Simulation summary

According to HSE06@PBE, AlGaPSb [P3m1] has a calculated Eg (direct) of 0.949 eV.
At the PET-MAD-S 1.6 (machine-learned potential) level, CuZrSi2 [P4/nmm] (-3% biaxial strain in the (001) plane, other dimensions held) shows a minimum optical phonon frequency ω_min at the Γ point (imaginary modes negative) of 154.8 1/cm.